DFT results

Calculations on substitutional C on Si site 3 (1 Hf and 4 Si neighbors) in layer 1 of the a-Hf0.50Si0.50/Si interface (sample 4) with PET-MAD (a learned potential, unrelaxed) yield a segregation energy from the bulk of 0.297 eV. Calculations on Se substituting for Si in the amorphous Ti0.50(Si,Ge)0.50 contact film on Si0.5Ge0.5 (site 19 with 7 Ti, 1 Ge and 1 Si neighbors, wide sample 2) with r2SCAN (VASP, relaxed) yield a segregation energy from the bulk of -1.85 eV, a shift of the electron barrier of -0.018 eV and a volume added by the dopant of 3.72 Å³. With r2SCAN (VASP, unrelaxed), we obtain for Si-site P at the junction of amorphous Ti0.50(Si,Ge)0.50 with Si0.5Ge0.5 (wide sample no. 10, plane 3, site no. 1, local environment: 1 Ge, 3 Si) a segregation energy from the bulk of -0.715 eV and a shift of the electron barrier of -0.341 eV. Calculations on S for Ge in plane 2 (site 5, with 4 Si as neighbours) at a contact of amorphous Ti0.50(Si,Ge)0.50 on Si0.5Ge0.5, wide sample 1 with PET-MAD (a learned potential, unrelaxed) yield a segregation energy from the bulk of -0.61 eV. With HSE06 with spin–orbit coupling, we obtain for the Al-for-Si substitution at plane 4, site 8 (4-fold coordinated by Si) in wide sample 7 of the a-Ti0.50Si0.50-on-Si contact a segregation energy from the bulk of -0.785 eV and a shift of the electron barrier of 0.410 eV. With r2SCAN (VASP, relaxed), we obtain for As for Si in plane 1 (site 4, with 3 Ti, 1 Ge and 2 Si as neighbours) at a contact of amorphous Ti0.50(Si,Ge)0.50 on Si0.5Ge0.5, sample 21 a segregation energy from the bulk of -0.96 eV, a shift of the electron barrier of -0.103 eV and a volume added by the dopant of 3.89 Å³. Calculations on substitutional Ga on Si site 1 (2 Ge and 2 Si neighbors) in layer 3 of the a-Ti0.50(Si,Ge)0.50/Si0.5Ge0.5 interface (sample 1) with r2SCAN (our DFT code, unrelaxed) yield a segregation energy from the bulk of -0.241 eV and a shift of the electron barrier of 0.615 eV. With HSE06 with spin–orbit coupling, we obtain for the As-doped a-Ti0.50Si0.50/Si contact (sample 6, dopant on Si site 10 in the film, coordination 4 Ti + 4 Si) a segregation energy from the bulk of -0.566 eV and a shift of the electron barrier of -0.0282 eV.